Relaxed structures from a DFT study of these cases:
- a 2-atom Rh cluster on hydroxylated monoclinic HfO2(-111), with 2.3 terminal OH and 2.3 bridging OH per nm²
- a single Rh adatom on hydroxylated monoclinic HfO2(-111), with 2.3 terminal OH and 2.3 bridging OH per nm²
- a 3-atom Rh cluster on hydroxylated monoclinic HfO2(-111), with 2.3 terminal OH and 2.3 bridging OH per nm²
- a 4-atom Rh cluster on hydroxylated monoclinic HfO2(-111), with 2.3 terminal OH and 2.3 bridging OH per nm²
- a 5-atom Rh cluster on hydroxylated monoclinic HfO2(-111), with 2.3 terminal OH and 2.3 bridging OH per nm²
- a 6-atom Rh cluster on hydroxylated monoclinic HfO2(-111), with 2.3 terminal OH and 2.3 bridging OH per nm²

They can include metastable forms and reference structures, such as a clean host or a free molecule. Learned potentials proposed many of the starting structures, and made any amorphous part.

A slab (H12Hf36O78Rh2, net moment 2 μB), relaxed in PBEsol with the first 45 atoms held:
128
Lattice="11.8704 0 0 -4.9449 11.0328 0 0 0 29.8" pbc="T T F"
H 5.752 0.768 2.002
H 0.146 4.445 2.002
H 6.412 8.123 2.002
O 6.536 0.736 2.554
O 0.931 4.414 2.554
O 7.197 8.091 2.554
H 7.313 2.318 2.788
H 1.708 5.995 2.788
H -3.897 9.673 2.788
O 7.826 3.063 3.194
O 2.221 6.74 3.194
O -3.384 10.418 3.194
O 10.59 0.437 3.717
O 4.985 4.115 3.717
O -0.62 7.792 3.717
O 4.18 0.523 3.891
O -1.425 4.201 3.891
O 4.84 7.878 3.891
O 1.743 1.993 4.308
Hf 9.5 2.306 4.263
O 8.008 5.67 4.308
Hf 3.895 5.984 4.263
O 2.403 9.348 4.308
Hf -1.71 9.662 4.263
Hf 6.26 0.164 4.484
O 8.253 0.694 4.527
Hf 3.756 2.563 4.467
Hf 0.655 3.842 4.484
O 2.648 4.372 4.527
Hf -1.849 6.241 4.467
Hf 6.92 7.519 4.484
O -2.957 8.05 4.527
Hf 4.416 9.918 4.467
Hf 0.508 0.409 4.787
Hf 6.773 4.087 4.787
Hf 1.168 7.764 4.787
O 5.818 2.115 5.187
O 0.212 5.793 5.187
O 6.478 9.47 5.187
O -0.556 2.245 5.378
O 5.71 5.923 5.378
O 0.105 9.6 5.378
O 8.502 3.201 5.728
O 2.897 6.879 5.728
O -2.708 10.556 5.728
O 3.722 2.793 6.435
O -1.909 6.446 6.429
O 4.349 10.131 6.435
O 6.623 0.167 6.803
O 1.014 3.837 6.801
O 7.259 7.51 6.781
O 0.2 0.296 6.934
O 6.464 3.978 6.945
O 0.876 7.657 6.94
Hf 5.504 1.981 7.295
Hf -0.137 5.658 7.305
Hf 6.141 9.33 7.278
Hf 0.395 9.645 7.54
O 4.226 0.413 7.57
Hf -0.275 2.276 7.554
O -1.377 4.083 7.588
Hf 6.006 5.957 7.561
O 4.873 7.761 7.619
O 9.612 1.689 7.682
O 4.016 5.349 7.717
Hf 2.904 7.166 7.747
O -1.571 9.044 7.688
Hf -2.699 10.845 7.734
Hf 8.507 3.524 7.766
Hf 8.355 0.149 8.018
Hf 2.75 3.778 7.985
Hf -2.849 7.478 7.976
O 1.802 1.792 8.308
O 8.017 5.5 8.353
O 2.421 9.149 8.361
O 1.612 5.624 8.545
O -3.982 9.315 8.49
O 7.234 1.984 8.553
O -1.07 6.685 8.841
O 5.181 10.338 8.829
O 4.514 2.913 8.882
O -0.27 2.401 9.575
O 5.969 6.211 9.601
O 0.405 9.995 9.579
O 8.911 3.605 9.883
O 3.166 7.19 9.918
O -2.386 10.874 9.898
O -3.184 7.376 10.047
O 8.006 0.008 10.125
O 2.385 3.651 10.089
Hf 1.487 1.627 10.445
Hf 2.142 9.049 10.478
Hf 7.752 5.424 10.584
O -0.155 5.041 10.728
Hf 1.927 5.605 10.736
O 6.24 8.714 10.735
Hf 4.482 3.224 10.824
O 6.45 3.836 10.838
Hf -1.138 7.033 10.84
Hf -3.642 9.293 10.793
Hf 5.141 10.508 10.783
Hf 7.664 2.085 10.865
O 0.891 7.468 10.94
O 0.241 0.05 10.984
Hf 4.981 7.13 11.045
O 5.695 1.449 11.062
Hf -0.588 10.87 11.05
Hf -1.258 3.259 11.173
O 9.669 1.41 11.401
O -1.56 9.013 11.439
O 3.28 1.648 11.533
O 3.916 5.242 11.452
O 3.898 8.994 11.575
O -2.517 5.926 11.984
O 0.534 2.545 12.096
O 6.592 6.42 12.145
O 1.042 9.976 12.131
H 7.148 7.207 12.509
H 1.002 3.288 12.55
Rh 8.737 4.109 12.734
O 7.933 8.605 12.693
H 1.556 10.613 12.655
O 1.409 5.103 12.793
Rh -0.708 5.292 12.847
O 7.702 2.321 13.001
H -3.117 8.45 13.191
H 8.368 1.73 13.396
H 2.037 5.271 13.515

A slab (H12Hf36O78Rh2, net moment 2 μB), relaxed in rev-vdW-DF2 with the first 45 atoms held:
128
Lattice="11.8704 0 0 -4.9449 11.0328 0 0 0 29.8" pbc="T T F"
H 5.752 0.768 2.002
H 0.146 4.445 2.002
H 6.412 8.123 2.002
O 6.536 0.736 2.554
O 0.931 4.414 2.554
O 7.197 8.091 2.554
H 7.313 2.318 2.788
H 1.708 5.995 2.788
H -3.897 9.673 2.788
O 7.826 3.063 3.194
O 2.221 6.74 3.194
O -3.384 10.418 3.194
O 10.59 0.437 3.717
O 4.985 4.115 3.717
O -0.62 7.792 3.717
O 4.18 0.523 3.891
O -1.425 4.201 3.891
O 4.84 7.878 3.891
O 1.743 1.993 4.308
Hf 9.5 2.306 4.263
O 8.008 5.67 4.308
Hf 3.895 5.984 4.263
O 2.403 9.348 4.308
Hf -1.71 9.662 4.263
Hf 6.26 0.164 4.484
O 8.253 0.694 4.527
Hf 3.756 2.563 4.467
Hf 0.655 3.842 4.484
O 2.648 4.372 4.527
Hf -1.849 6.241 4.467
Hf 6.92 7.519 4.484
O -2.957 8.05 4.527
Hf 4.416 9.918 4.467
Hf 0.508 0.409 4.787
Hf 6.773 4.087 4.787
Hf 1.168 7.764 4.787
O 5.818 2.115 5.187
O 0.212 5.793 5.187
O 6.478 9.47 5.187
O -0.556 2.245 5.378
O 5.71 5.923 5.378
O 0.105 9.6 5.378
O 8.502 3.201 5.728
O 2.897 6.879 5.728
O -2.708 10.556 5.728
O 3.716 2.787 6.45
O -1.914 6.442 6.444
O 4.344 10.125 6.45
O 6.627 0.165 6.818
O 1.018 3.834 6.815
O 7.264 7.504 6.797
O 0.196 0.292 6.951
O 6.462 3.972 6.965
O 0.873 7.652 6.959
Hf 5.504 1.982 7.317
Hf -0.135 5.661 7.327
Hf 6.143 9.331 7.299
O 4.226 0.41 7.601
Hf -0.275 2.271 7.583
O -1.378 4.081 7.618
Hf 6.006 5.952 7.59
O 4.874 7.757 7.648
Hf 0.395 9.64 7.567
O 9.611 1.679 7.696
O 4.014 5.339 7.73
O -1.572 9.033 7.7
Hf 8.508 3.515 7.787
Hf 2.903 7.158 7.766
Hf -2.701 10.836 7.753
Hf 8.353 0.134 8.046
Hf 2.747 3.767 8.015
Hf -2.852 7.467 8.008
O 1.8 1.784 8.341
O 8.022 5.491 8.385
O 2.424 9.142 8.393
O -3.985 9.309 8.523
O 7.232 1.977 8.594
O 1.607 5.616 8.585
O 4.517 2.909 8.924
O -1.064 6.676 8.884
O 5.185 10.33 8.871
O -0.278 2.397 9.621
O 5.966 6.189 9.646
O 0.396 9.972 9.624
O 8.913 3.599 9.935
O -2.379 10.863 9.936
O 3.175 7.178 9.955
O 2.38 3.638 10.139
O -3.188 7.368 10.096
O 3.057 11.024 10.171
Hf 1.487 1.616 10.493
Hf 2.143 9.036 10.528
Hf 7.758 5.405 10.633
O -0.157 5.027 10.807
Hf 1.928 5.59 10.801
O 6.241 8.69 10.78
Hf 5.142 10.493 10.837
Hf 7.66 2.058 10.923
Hf 4.482 3.209 10.881
O 6.453 3.821 10.905
Hf -1.139 7.019 10.898
Hf -3.642 9.28 10.866
O 0.238 0.041 11.029
O 0.893 7.455 10.993
O 5.69 1.427 11.093
Hf 4.975 7.112 11.105
Hf -0.591 10.853 11.113
Hf -1.263 3.252 11.243
O 9.669 1.395 11.462
O 3.923 5.226 11.517
O -1.559 8.996 11.509
O 3.27 1.633 11.614
O 3.894 8.976 11.652
O -2.525 5.906 12.035
O 0.526 2.514 12.172
O 6.583 6.385 12.225
O 1.047 9.956 12.203
H 7.126 7.139 12.621
H 1.013 3.209 12.667
Rh 8.735 4.086 12.83
O 7.925 8.666 12.793
H 1.563 10.547 12.776
O 1.445 5.132 12.878
Rh -0.698 5.306 12.963
O 7.671 2.274 13.071
H -3.145 8.555 13.331
H 8.306 1.682 13.511
H 2.086 5.299 13.589

A slab (H12Hf36O78Rh2, net moment 2 μB), relaxed in PBEsol with the first 45 atoms held:
128
Lattice="11.8704 0 0 -4.9449 11.0328 0 0 0 29.8" pbc="T T F"
H 5.752 0.768 2.002
H 0.146 4.445 2.002
H 6.412 8.123 2.002
O 6.536 0.736 2.554
O 0.931 4.414 2.554
O 7.197 8.091 2.554
H 7.313 2.318 2.788
H 1.708 5.995 2.788
H -3.897 9.673 2.788
O 7.826 3.063 3.194
O 2.221 6.74 3.194
O -3.384 10.418 3.194
O 10.59 0.437 3.717
O 4.985 4.115 3.717
O -0.62 7.792 3.717
O 4.18 0.523 3.891
O -1.425 4.201 3.891
O 4.84 7.878 3.891
O 1.743 1.993 4.308
Hf 9.5 2.306 4.263
O 8.008 5.67 4.308
Hf 3.895 5.984 4.263
O 2.403 9.348 4.308
Hf -1.71 9.662 4.263
Hf 6.26 0.164 4.484
O 8.253 0.694 4.527
Hf 3.756 2.563 4.467
Hf 0.655 3.842 4.484
O 2.648 4.372 4.527
Hf -1.849 6.241 4.467
Hf 6.92 7.519 4.484
O -2.957 8.05 4.527
Hf 4.416 9.918 4.467
Hf 0.508 0.409 4.787
Hf 6.773 4.087 4.787
Hf 1.168 7.764 4.787
O 5.818 2.115 5.187
O 0.212 5.793 5.187
O 6.478 9.47 5.187
O -0.556 2.245 5.378
O 5.71 5.923 5.378
O 0.105 9.6 5.378
O 8.502 3.201 5.728
O 2.897 6.879 5.728
O -2.708 10.556 5.728
O 3.703 2.768 6.432
O -1.899 6.464 6.433
O 4.353 10.118 6.433
O 6.615 0.146 6.792
O 1.01 3.834 6.783
O 7.271 7.514 6.8
O 0.211 0.299 6.939
O 6.474 3.976 6.939
O 0.869 7.658 6.936
Hf 5.497 1.971 7.29
Hf -0.118 5.655 7.288
Hf 6.135 9.337 7.308
Hf -0.264 2.284 7.538
O 4.227 0.412 7.615
O -1.388 4.096 7.585
Hf 6.001 5.959 7.552
O 4.882 7.759 7.623
Hf 0.398 9.635 7.551
O 9.631 1.685 7.691
Hf 8.508 3.492 7.747
O 4.019 5.364 7.681
O -1.585 9.042 7.682
Hf -2.698 10.855 7.748
Hf 2.901 7.178 7.757
Hf 8.373 0.113 7.999
Hf 2.76 3.806 7.978
Hf -2.849 7.479 7.988
O 1.771 1.801 8.345
O 8.047 5.481 8.335
O 2.415 9.15 8.373
O 7.238 1.946 8.513
O 1.626 5.635 8.504
O -3.968 9.312 8.528
O 4.548 2.996 8.839
O -1.063 6.684 8.849
O 5.191 10.336 8.84
O -0.264 2.609 9.552
O 5.989 6.152 9.589
O 0.358 9.871 9.594
O 8.8 3.545 9.91
O 3.183 7.201 9.938
O -2.396 10.882 9.915
O 2.432 3.674 10.067
O -3.186 7.348 10.097
O 3.074 11.012 10.094
Hf 1.474 1.717 10.486
Hf 7.749 5.334 10.483
Hf 2.119 9.049 10.541
O -0.011 5.107 10.741
O 6.262 8.676 10.682
O 5.588 1.391 10.758
Hf 7.583 1.929 10.813
Hf 4.49 3.202 10.799
Hf 1.972 5.615 10.794
Hf -1.125 6.904 10.811
Hf -3.619 9.321 10.755
Hf 5.135 10.689 10.845
O 0.235 0.132 10.856
Hf -1.248 3.502 11.028
O 6.51 3.747 11.016
O 0.885 7.465 11.026
Hf 4.979 7.068 11.068
Hf -0.595 10.823 11.057
O 9.666 1.633 11.355
O 4.036 5.217 11.43
O -1.641 8.938 11.457
O 3.259 1.672 11.56
O -2.334 5.355 11.565
O 3.904 8.98 11.638
O 0.424 2.738 12.067
O 6.709 6.256 12.098
O 1.069 10.088 12.094
H 0.954 3.524 12.464
H 1.628 10.901 12.459
O 7.374 1.139 12.681
O 1.679 4.941 12.704
H 7.183 6.905 12.657
Rh 5.707 9.107 12.733
O 7.744 9.021 12.841
H 8.191 0.818 13.161
H 2.485 4.88 13.242
H -3.606 9.216 13.636
Rh 4.794 10.481 14.409

A slab (H12Hf36O78Rh2, net moment 2 μB), relaxed in rev-vdW-DF2 with the first 45 atoms held:
128
Lattice="11.8704 0 0 -4.9449 11.0328 0 0 0 29.8" pbc="T T F"
H 5.752 0.768 2.002
H 0.146 4.445 2.002
H 6.412 8.123 2.002
O 6.536 0.736 2.554
O 0.931 4.414 2.554
O 7.197 8.091 2.554
H 7.313 2.318 2.788
H 1.708 5.995 2.788
H -3.897 9.673 2.788
O 7.826 3.063 3.194
O 2.221 6.74 3.194
O -3.384 10.418 3.194
O 10.59 0.437 3.717
O 4.985 4.115 3.717
O -0.62 7.792 3.717
O 4.18 0.523 3.891
O -1.425 4.201 3.891
O 4.84 7.878 3.891
O 1.743 1.993 4.308
Hf 9.5 2.306 4.263
O 8.008 5.67 4.308
Hf 3.895 5.984 4.263
O 2.403 9.348 4.308
Hf -1.71 9.662 4.263
Hf 6.26 0.164 4.484
O 8.253 0.694 4.527
Hf 3.756 2.563 4.467
Hf 0.655 3.842 4.484
O 2.648 4.372 4.527
Hf -1.849 6.241 4.467
Hf 6.92 7.519 4.484
O -2.957 8.05 4.527
Hf 4.416 9.918 4.467
Hf 0.508 0.409 4.787
Hf 6.773 4.087 4.787
Hf 1.168 7.764 4.787
O 5.818 2.115 5.187
O 0.212 5.793 5.187
O 6.478 9.47 5.187
O -0.556 2.245 5.378
O 5.71 5.923 5.378
O 0.105 9.6 5.378
O 8.502 3.201 5.728
O 2.897 6.879 5.728
O -2.708 10.556 5.728
O 3.696 2.764 6.448
O -1.905 6.457 6.448
O 4.347 10.113 6.447
O 6.616 0.141 6.807
O 1.013 3.83 6.8
O 7.275 7.51 6.814
O 0.207 0.294 6.957
O 6.47 3.971 6.959
O 0.866 7.654 6.956
Hf 5.496 1.974 7.312
Hf -0.116 5.657 7.312
Hf 6.138 9.337 7.326
O 4.225 0.409 7.648
Hf -0.266 2.279 7.566
O -1.387 4.092 7.621
Hf 6 5.954 7.584
Hf 0.395 9.629 7.58
O 9.628 1.673 7.697
O 4.018 5.355 7.695
O 4.881 7.758 7.651
O -1.589 9.032 7.691
Hf 8.506 3.482 7.766
Hf 2.9 7.169 7.776
Hf -2.701 10.846 7.765
Hf 8.367 0.102 8.029
Hf 2.756 3.795 8.012
Hf -2.852 7.466 8.018
O 1.772 1.794 8.38
O 8.05 5.471 8.369
O 2.419 9.144 8.406
O 7.233 1.938 8.544
O 1.625 5.629 8.541
O -3.974 9.305 8.563
O 4.55 2.995 8.882
O -1.057 6.681 8.892
O 5.196 10.332 8.879
O -0.278 2.572 9.601
O 5.985 6.147 9.634
O 0.349 9.843 9.641
O 8.806 3.522 9.951
O 3.192 7.196 9.983
O -2.391 10.868 9.953
O 2.424 3.661 10.123
O -3.191 7.334 10.143
O 3.071 11.001 10.15
Hf 1.477 1.698 10.536
Hf 7.748 5.323 10.53
Hf 2.121 9.031 10.584
O 6.246 8.683 10.739
O 5.584 1.365 10.792
O -0.012 5.078 10.784
Hf -3.626 9.302 10.82
O 0.239 0.116 10.926
Hf 7.577 1.918 10.881
Hf 4.488 3.191 10.857
Hf 1.973 5.602 10.871
Hf -1.125 6.888 10.87
Hf 5.138 10.663 10.893
Hf -1.257 3.478 11.093
O 6.504 3.738 11.059
Hf 4.982 7.067 11.144
O 0.883 7.453 11.084
Hf -0.607 10.806 11.117
O 9.659 1.603 11.456
O 4.039 5.204 11.495
O -1.639 8.921 11.523
O 3.254 1.651 11.639
O -2.339 5.333 11.639
O 3.888 8.981 11.719
O 0.42 2.703 12.147
O 6.72 6.238 12.16
O 1.06 10.052 12.177
H 0.937 3.456 12.573
H 1.59 10.816 12.584
O 7.321 1.254 12.792
O 1.67 5 12.803
H 7.194 6.848 12.755
O 7.749 8.992 12.911
Rh 5.682 9.095 12.855
H 8.096 1.069 13.358
H 2.45 4.974 13.38
H -3.606 9.216 13.702
Rh 4.959 10.07 14.879

A slab (H12Hf36O78Rh3, net moment 3 μB), relaxed in r2SCAN+rVV10 with the first 45 atoms held:
129
Lattice="11.8704 0 0 -4.9449 11.0328 0 0 0 29.8" pbc="T T F"
H 5.752 0.768 2.002
H 0.146 4.445 2.002
H 6.412 8.123 2.002
O 6.536 0.736 2.554
O 0.931 4.414 2.554
O 7.197 8.091 2.554
H 7.313 2.318 2.788
H 1.708 5.995 2.788
H -3.897 9.673 2.788
O 7.826 3.063 3.194
O 2.221 6.74 3.194
O -3.384 10.418 3.194
O 10.59 0.437 3.717
O 4.985 4.115 3.717
O -0.62 7.792 3.717
O 4.18 0.523 3.891
O -1.425 4.201 3.891
O 4.84 7.878 3.891
O 1.743 1.993 4.308
Hf 9.5 2.306 4.263
O 8.008 5.67 4.308
Hf 3.895 5.984 4.263
O 2.403 9.348 4.308
Hf -1.71 9.662 4.263
Hf 6.26 0.164 4.484
O 8.253 0.694 4.527
Hf 3.756 2.563 4.467
Hf 0.655 3.842 4.484
O 2.648 4.372 4.527
Hf -1.849 6.241 4.467
Hf 6.92 7.519 4.484
O -2.957 8.05 4.527
Hf 4.416 9.918 4.467
Hf 0.508 0.409 4.787
Hf 6.773 4.087 4.787
Hf 1.168 7.764 4.787
O 5.818 2.115 5.187
O 0.212 5.793 5.187
O 6.478 9.47 5.187
O -0.556 2.245 5.378
O 5.71 5.923 5.378
O 0.105 9.6 5.378
O 8.502 3.201 5.728
O 2.897 6.879 5.728
O -2.708 10.556 5.728
O 3.704 2.766 6.432
O -1.912 6.428 6.433
O 4.357 10.126 6.435
O 6.616 0.158 6.797
O 0.998 3.824 6.797
O 7.268 7.502 6.782
O 0.203 0.301 6.945
O 6.47 3.972 6.941
O 0.866 7.652 6.937
Hf 5.495 1.982 7.296
Hf -0.117 5.657 7.297
Hf 6.152 9.335 7.29
Hf 5.993 5.952 7.543
Hf 0.388 9.632 7.54
O 4.23 0.414 7.623
Hf -0.276 2.276 7.601
O -1.374 4.088 7.646
O 4.887 7.764 7.62
O 9.617 1.679 7.691
O 4.015 5.355 7.674
Hf 2.91 7.17 7.745
O -1.588 9.04 7.662
Hf -2.7 10.852 7.744
Hf 8.523 3.499 7.759
Hf 8.359 0.112 7.998
Hf 2.748 3.788 7.979
Hf -2.853 7.477 7.974
O 1.777 1.796 8.347
O 2.428 9.146 8.347
O 8.025 5.473 8.351
O 7.242 1.965 8.537
O 1.629 5.63 8.507
O -3.977 9.313 8.493
O 4.54 2.996 8.838
O -1.05 6.704 8.834
O 5.199 10.339 8.846
O -0.287 2.467 9.642
O 5.975 6.196 9.58
O 0.379 9.88 9.572
O 3.191 7.195 9.913
O -2.414 10.872 9.914
O 8.815 3.559 9.952
O -3.185 7.354 10.05
O 2.418 3.656 10.079
O 3.064 10.996 10.094
Hf 1.45 1.654 10.498
Hf 7.712 5.36 10.504
Hf 2.135 9.035 10.495
O 5.599 1.396 10.749
O 6.259 8.704 10.736
Hf 7.591 1.963 10.793
Hf 4.47 3.209 10.793
O -0.039 5.096 10.751
Hf 1.959 5.609 10.778
Hf -1.102 6.941 10.796
Hf -3.623 9.269 10.806
Hf 5.158 10.501 10.81
O 0.244 0.058 11.036
O 6.472 3.772 10.982
Hf 4.989 7.118 11.047
O 0.911 7.457 11.002
Hf -0.605 10.831 11.021
Hf -1.283 3.514 11.176
O 9.646 1.427 11.399
O 4.035 5.241 11.406
O -1.552 8.944 11.412
O 3.277 1.65 11.562
O -2.39 5.504 11.59
O 3.919 8.98 11.578
O 0.625 2.728 12.144
O 6.668 6.371 12.12
O 1.065 10.041 12.097
H 1.214 3.51 12.369
H 7.184 7.138 12.496
H 1.616 10.728 12.527
O 1.728 5.014 12.739
O 7.976 8.63 12.724
O 7.307 1.355 12.817
Rh 9.098 2.461 13.185
H 2.549 5.001 13.239
H 6.564 1.732 13.297
H -3.113 8.604 13.283
Rh -0.688 3.624 13.704
Rh 9.126 4.869 13.681

A slab (H12Hf36O78Rh3, net moment 3 μB), relaxed in r2SCAN+rVV10 with the first 45 atoms held:
129
Lattice="11.8704 0 0 -4.9449 11.0328 0 0 0 29.8" pbc="T T F"
H 5.752 0.768 2.002
H 0.146 4.445 2.002
H 6.412 8.123 2.002
O 6.536 0.736 2.554
O 0.931 4.414 2.554
O 7.197 8.091 2.554
H 7.313 2.318 2.788
H 1.708 5.995 2.788
H -3.897 9.673 2.788
O 7.826 3.063 3.194
O 2.221 6.74 3.194
O -3.384 10.418 3.194
O 10.59 0.437 3.717
O 4.985 4.115 3.717
O -0.62 7.792 3.717
O 4.18 0.523 3.891
O -1.425 4.201 3.891
O 4.84 7.878 3.891
O 1.743 1.993 4.308
Hf 9.5 2.306 4.263
O 8.008 5.67 4.308
Hf 3.895 5.984 4.263
O 2.403 9.348 4.308
Hf -1.71 9.662 4.263
Hf 6.26 0.164 4.484
O 8.253 0.694 4.527
Hf 3.756 2.563 4.467
Hf 0.655 3.842 4.484
O 2.648 4.372 4.527
Hf -1.849 6.241 4.467
Hf 6.92 7.519 4.484
O -2.957 8.05 4.527
Hf 4.416 9.918 4.467
Hf 0.508 0.409 4.787
Hf 6.773 4.087 4.787
Hf 1.168 7.764 4.787
O 5.818 2.115 5.187
O 0.212 5.793 5.187
O 6.478 9.47 5.187
O -0.556 2.245 5.378
O 5.71 5.923 5.378
O 0.105 9.6 5.378
O 8.502 3.201 5.728
O 2.897 6.879 5.728
O -2.708 10.556 5.728
O 3.713 2.774 6.434
O -1.9 6.463 6.429
O 4.354 10.14 6.44
O 6.628 0.158 6.806
O 1.009 3.826 6.782
O 7.27 7.511 6.797
O 0.206 0.305 6.945
O 0.865 7.659 6.94
O 6.475 3.968 6.952
Hf 5.51 1.973 7.295
Hf -0.113 5.661 7.291
Hf 6.12 9.355 7.331
Hf -0.273 2.283 7.548
Hf 5.998 5.961 7.547
Hf 0.394 9.648 7.538
O 4.225 0.417 7.581
O -1.388 4.099 7.586
O 4.878 7.755 7.593
O 9.624 1.688 7.706
O 4.026 5.341 7.688
Hf 2.911 7.163 7.747
O -1.58 9.045 7.69
Hf -2.693 10.863 7.742
Hf 8.515 3.494 7.75
Hf 2.756 3.785 7.978
Hf -2.852 7.48 7.97
Hf 8.398 0.099 8.052
O 1.766 1.805 8.347
O 8.046 5.484 8.339
O 2.409 9.147 8.358
O 1.627 5.622 8.492
O -3.964 9.322 8.508
O 7.236 1.946 8.561
O -1.07 6.677 8.845
O 4.53 2.924 8.872
O 5.169 10.303 8.885
O -0.259 2.626 9.566
O 6.001 6.227 9.575
O 0.386 9.979 9.584
O 8.824 3.561 9.915
O 3.211 7.175 9.889
O -2.371 10.897 9.905
O 2.437 3.681 10.083
O -3.179 7.362 10.086
O 3.084 11.009 10.177
Hf 1.463 1.712 10.487
Hf 7.752 5.377 10.477
Hf 2.117 9.03 10.468
O 0.002 5.121 10.749
O 6.264 8.708 10.736
Hf -3.631 9.328 10.731
O 0.244 0.127 10.838
Hf 7.617 1.983 10.808
Hf 4.492 3.226 10.818
Hf 1.993 5.62 10.79
Hf -1.116 6.923 10.802
O 6.489 3.809 10.87
O 0.891 7.472 10.943
O 5.647 1.42 11.01
Hf -1.237 3.543 11.043
Hf 5.174 10.522 11.026
Hf 5.01 7.121 11.066
Hf -0.607 10.84 11.068
O 9.706 1.664 11.387
O 4.068 5.236 11.424
O -1.595 8.954 11.434
O 3.25 1.665 11.562
O -2.331 5.383 11.566
O 3.823 8.839 11.606
O 0.43 2.742 12.091
O 6.705 6.338 12.117
O 1.042 9.973 12.134
H 0.949 3.47 12.514
H 7.182 7.028 12.605
O 1.71 5.094 12.734
H 1.659 10.515 12.662
O -3.972 9.128 12.802
O 7.738 2.217 12.869
Rh 9.242 0.663 13.203
H 2.497 5.066 13.285
H -3.187 9.145 13.361
H 6.997 2.364 13.46
Rh 6.032 9.929 13.58
Rh 3.732 9.382 13.762

A slab (H12Hf36O78Rh3, net moment 3 μB), relaxed in r2SCAN+rVV10 with the first 45 atoms held:
129
Lattice="11.8704 0 0 -4.9449 11.0328 0 0 0 29.8" pbc="T T F"
H 5.752 0.768 2.002
H 0.146 4.445 2.002
H 6.412 8.123 2.002
O 6.536 0.736 2.554
O 0.931 4.414 2.554
O 7.197 8.091 2.554
H 7.313 2.318 2.788
H 1.708 5.995 2.788
H -3.897 9.673 2.788
O 7.826 3.063 3.194
O 2.221 6.74 3.194
O -3.384 10.418 3.194
O 10.59 0.437 3.717
O 4.985 4.115 3.717
O -0.62 7.792 3.717
O 4.18 0.523 3.891
O -1.425 4.201 3.891
O 4.84 7.878 3.891
O 1.743 1.993 4.308
Hf 9.5 2.306 4.263
O 8.008 5.67 4.308
Hf 3.895 5.984 4.263
O 2.403 9.348 4.308
Hf -1.71 9.662 4.263
Hf 6.26 0.164 4.484
O 8.253 0.694 4.527
Hf 3.756 2.563 4.467
Hf 0.655 3.842 4.484
O 2.648 4.372 4.527
Hf -1.849 6.241 4.467
Hf 6.92 7.519 4.484
O -2.957 8.05 4.527
Hf 4.416 9.918 4.467
Hf 0.508 0.409 4.787
Hf 6.773 4.087 4.787
Hf 1.168 7.764 4.787
O 5.818 2.115 5.187
O 0.212 5.793 5.187
O 6.478 9.47 5.187
O -0.556 2.245 5.378
O 5.71 5.923 5.378
O 0.105 9.6 5.378
O 8.502 3.201 5.728
O 2.897 6.879 5.728
O -2.708 10.556 5.728
O 3.692 2.779 6.44
O -1.89 6.452 6.443
O 4.367 10.141 6.423
O 6.604 0.164 6.775
O 1.023 3.847 6.813
O 7.282 7.5 6.793
O 0.202 0.3 6.937
O 6.466 3.985 6.948
O 0.864 7.637 6.954
Hf 5.477 1.989 7.303
Hf -0.105 5.655 7.301
Hf 6.155 9.336 7.289
Hf -0.27 2.29 7.54
Hf 0.391 9.636 7.53
O 4.218 0.401 7.598
O -1.383 4.095 7.587
Hf 5.988 5.966 7.58
O 4.878 7.775 7.564
O 9.632 1.698 7.695
O 4.011 5.361 7.705
Hf 2.918 7.186 7.742
O -1.579 9.013 7.694
Hf 8.506 3.508 7.757
Hf -2.697 10.835 7.752
Hf 8.356 0.137 7.956
Hf 2.775 3.778 8.039
Hf -2.854 7.455 7.998
O 2.43 9.181 8.304
O 1.746 1.78 8.354
O 8.029 5.479 8.364
O 7.228 1.968 8.499
O -3.979 9.297 8.503
O 1.639 5.627 8.596
O 5.197 10.358 8.824
O 4.515 2.946 8.874
O -1.059 6.599 8.894
O -0.261 2.638 9.582
O 6.009 6.306 9.593
O 0.393 9.89 9.56
O 8.804 3.546 9.923
O 3.239 7.296 9.859
O -2.391 10.858 9.902
O 8.024 0.021 10.041
O 2.401 3.609 10.146
O -3.171 7.348 10.102
Hf 1.453 1.675 10.482
Hf 7.692 5.384 10.513
Hf 2.16 9.081 10.462
O 5.581 1.356 10.785
Hf 7.581 1.942 10.797
Hf 2.051 5.696 10.766
Hf -1.097 6.893 10.844
O 6.241 8.786 10.774
Hf -3.636 9.282 10.802
Hf 5.153 10.628 10.778
O 0.235 0.103 10.93
Hf 4.493 3.149 10.899
O 0.915 7.486 10.922
O 6.501 3.763 10.999
Hf -0.589 10.747 11.049
Hf -1.261 3.495 11.067
O 0.101 5.115 11.082
O 4.161 5.206 11.077
Hf 4.953 7.244 11.122
O 9.657 1.614 11.395
O -1.537 8.897 11.438
O 3.927 9.158 11.549
O -2.345 5.344 11.556
O 3.199 1.464 11.652
O 0.344 2.587 12.115
O 6.646 6.404 12.125
O 1.108 10.03 12.103
O 3.209 6.827 12.521
H 1.616 10.797 12.487
H 7.166 7.127 12.552
O 7.327 1.294 12.711
O -3.903 8.756 12.745
H 0.909 3.05 12.769
Rh 3.449 4.788 13.043
H 2.805 7.481 13.102
H 8.112 1.268 13.264
H -3.112 8.719 13.288
Rh 3.227 2.465 13.504
Rh 2.325 4.044 15.027
